First-principles data

Calculations on a Ga atom (in ClGa; bonded to Cl, and to 2 O of the surface) of the adsorbed product of the step O-GaCl2* + H → O-GaCl* + HCl (earlier: GaCl3 monomer binds at O-H and loses Cl as HCl) on α-cristobalite SiO$_{2}$(101) surface with 4.9 single silanol groups per nm² (adsorption density 0.61 nm⁻²) with r²SCAN+rVV10 (remark: the product may have lower forms) yield a bond length Ga-Cl of 2.20 Å, a shortest bond length Ga-O (to the surface) of 1.82 Å, a longest bond length Ga-O (to the surface) of 2.16 Å and a height above the adsorbate-free surface's top heavy atom of 1.0 Å.
Calculations on the surface reaction SiH$_{3}$Cl* → SiH$_{3}$* + Cl* on the (110) face of CsCl-type RuSi with mixed Ru–Si termination and 2.1 preadsorbed C(CH2)3 per nm² (0.97 nm² cell, tmm: trimethylenemethane) with harmonic transition-state theory on optB88-vdW//rev-vdW-DF2 (remark: the same calculation in rev-vdW-DF2 missed its lab check on clean surfaces' barriers; the barrier may be too high, as the path starts above the reactants' lowest state; the path may rise further; only an estimate, as no saddle converged) yield a log10 of the backward rate constant in s⁻¹ (300 °C, per site at unit coverages) of 6.4 and a log10 of the reaction probability per collision from the gas (300 °C, if the layer doesn't block it) of 0.0.
Calculations on the reaction In-O + H2S → In-SH + H-O of one molecule with one In-O bond in a-In$_{2}$O$_{3}$ (for one representative 2.14 Å In–O bond, attacked In coordinated by 6 O, leaving O by 3 In, at 100° and 118° to the breaking bond) with PBE0-D3(BJ) on r²SCAN+rVV10 geometries (remark: the same calculation in r2SCAN+rVV10 missed its lab check on reaction energies; a learned potential made the glass; other bonds change too; the search is unsure in glasses with a metal; the molecule falls apart with no barrier; the attacked bond doesn't fully break) yield a reaction energy (from the free gas and the empty glass, negative if favourable) of 2.17 eV.
Calculations on a nearest-neighbor Sr$_{\mathrm{Hf}}$–H$_{\mathrm{i}}$ pair in HfO$_{2}$ (No. 29) (charge 0, spin 1/2, about C1 symmetry, nucleus: Hf with 7 O at 2.01 to 2.26 Å, 2.08 Å from the atom with the most spin) with HSE06 (remark: this charge is never the stable one; the electron may be partly the host's own; the isotropic part lacks core polarization) yield an isotropic ¹⁷⁷Hf hyperfine coupling a of -26.2 MHz and an axial ¹⁷⁷Hf hyperfine coupling b (A∥ = a + 2b) of -0.77 MHz.
With r²SCAN+rVV10, we obtain for one Br atom on free-standing monolayer h-BN with an O-substituted single B vacancy (its 3 rim atoms replaced by O) (at the saddle point for passage through the sheet) (remark: bonds of the sheet break open) a computed gap between the filled and empty levels at Γ (in a periodic sheet of 71 atoms) of 1.63 eV.
With r2SCAN, we obtain for ZrO$_{2}$ (No. 14) (baddeleyite-type, a < b < c setting, β = 99°, fully relaxed uniaxial tension in the [001] direction) a volume change (at 1% tensile strain) of 0.5 %, a volume change (at 2.5% tensile strain) of 1.2 %, a volume change (at 3.8% tensile strain) of 1.8 %, a volume change (at 5% tensile strain) of 2.5 %, a volume change (at 6.2% tensile strain) of 3.2 % and a volume change (at 7.5% tensile strain) of 4.0 %.
Calculations on the reaction Si2Cl6* → 2 SiCl3* on Si-terminated IrSi(011) (axes b < a < c) precovered with 7.6 Cl per nm² (simulation cell of 1.57 nm² in the surface plane) with harmonic transition-state theory on RPBE//rev-vdW-DF2 (remark: the layer rearranges into a higher form than its reference, and a lower one may exist; only an estimate, as no saddle converged; may be too fast, as any rise to the separated fragments isn't counted; the reactant is unbound in this method, so this means little) yield a log10 of the forward rate constant in s⁻¹ (200 °C) of -51.0, a log10 of the forward rate constant in s⁻¹ (300 °C) of -40.1 and a log10 of the forward rate constant in s⁻¹ (400 °C) of -32.4.
With RPBE//rev-vdW-DF2, we obtain for the reaction (CH3)2NNH2* → N(CH3)2* + NH2* on Ir(111) precovered with 1.9 hfac per nm² (1.61 nm² cell, hfac: hexafluoroacetylacetonate) (remark: any barrier to entering the layer is left out) an energy of the transition state relative to the gas-phase reactant of -0.07 eV.
Calculations on an In atom (bonded to 5 O at 2.08 to 2.27 Å) in amorphous In-Ga oxide (In:Ga = 2:1) (defect-free, quenched sample 7) with HSE06 on r²SCAN geometries (remark: such values missed their lab check, which had only other elements; a learned potential made the glass) yield a quadrupole coupling C_Q of ¹¹⁵In of -148 MHz.
Calculations on H transfer from adsorbed SiH$_{2}$Cl$_{2}$ to the surface, leaving adsorbed SiHCl$_{2}$, on Si-terminated C54-TiSi$_{2}$(111) already bearing 4.4 CH$_{3}$CH(CH$_{3}$)O per square nanometer (simulation cell of 1.36 nm² in the surface plane) with harmonic transition-state theory on RPBE//rev-vdW-DF2 (remark: the layer has a lower arrangement that the search missed; the surface itself rearranges; counts from the reactant's rearranged layer; the top may be too high, as its layer is in a higher form than the reactant's; the search may have missed a lower arrangement of the layer; getting through the layer probably has a higher barrier) yield a log10 of the reaction probability per collision from the gas (300 °C, if the layer doesn't block it) of -24.9.
Calculations on CpRu(CO)2(C2H5)(ads) → CpRu(CO)2(CHCH3)(ads) + H(ads) on Ru(10$\bar{1}$5) at a NH precoverage of 8.9 nm⁻² (simulation cell of 1.69 nm² in the surface plane) with RPBE//rev-vdW-DF2 (remark: it binds differently on the clean surface) yield an energy of the transition state less that on the clean surface, both relative to the gas of 2.17 eV.
Calculations on WF6 adsorbed on fluorinated wurtzite ZnO(0001), with 5.6 bridging F per nm² (coverage 0.92 per nm², intact) with ωB97M-V//r²SCAN+rVV10 (remark: not checked against measurements; the slab has an unscreened polarization field; at best metastable, as a reacted form is lower in r2SCAN+rVV10; a bond of the surface opens) yield an adsorption energy (negative if bound) of -1.09 eV.